Computed values

Ca2P2S6 in P2_1/c by PBEsol, at the ground state's structure → estimated depth of Ce³⁺'s 5d level below the conduction band 1.00 eV